Calculated properties

HSE06-D3//r2SCAN+rVV10 gives ClF3 adsorbed on the hydroxylated α-Al2O3 (0001) surface (15.3 bridging OH nm⁻²) (molecularly adsorbed at 0.73 per nm²) (remark: not checked against measurements) an E_ads (negative for stable adsorption) of -0.92 eV.